First-principles data

At the optB86b-vdW level, a sliding α-In2Se3 vdW bilayer (outer cation planes fourfold coordinated, initial stacking AbBcA BaCcB, final stacking AbBcA CbAaC) (ε_biaxial = -2%, registry given bottom first, anions in caps) (remark: the same calculation in r2SCAN+rVV10 missed its lab check; a layer's own planes slip at some shifts, so it may keep its form only by symmetry; sensitive to the choice of valence shells) shows a FK-model width of a shear domain boundary of 3.33 nm.
According to optB86b-vdW, a parallel bilayer of InSe sliding from AbbA BccB to AbbA CaaC stacking (under a vertical pressure of 1 GPa, sites lettered from the bottom, anions in capitals) (remark: the same calculation in r2SCAN+rVV10 missed its lab check; sensitive to the choice of valence shells) has a FK-model width of a shear domain boundary of 2.66 nm.
At the rev-vdW-DF2 level, an antiparallel ZrSe2 homobilayer switching from AbC AcB to AbC BaC stacking by interlayer sliding (ε_biaxial = +4%, registry given bottom first, anions in caps) (remark: the same calculation in r2SCAN+rVV10 missed its lab check; sensitive to the choice of valence shells) shows a FK-model width of a shear domain boundary of 4.17 nm.
According to rev-vdW-DF2, a parallel-oriented MoS2 bilayer during a lateral shift of its top layer from AbA BcB to AbA CaC stacking (stacking listed bottom to top, anions in uppercase) (remark: the same calculation in r2SCAN+rVV10 missed its lab check; sensitive to the choice of valence shells) has a FK-model width of a shear domain boundary of 3.83 nm.
According to optB86b-vdW, a parallel-oriented MoSe2 bilayer during a lateral shift of its top layer from AbA BcB to AbA CaC stacking (compressed along the stacking direction at 1 GPa, stacking written bottom first, anions in caps) (remark: the same calculation in r2SCAN+rVV10 missed its lab check; sensitive to the choice of valence shells) has a FK-model width of a shear domain boundary of 3.19 nm.
According to LDA, an antiparallel HfS2 homobilayer switching from AbC AcB to AbC BaC stacking by interlayer sliding (ε_biaxial = -2%, registry given bottom first, anions in caps) (remark: the same calculation in r2SCAN+rVV10 missed its lab check) has a FK-model width of a shear domain boundary of 5.03 nm.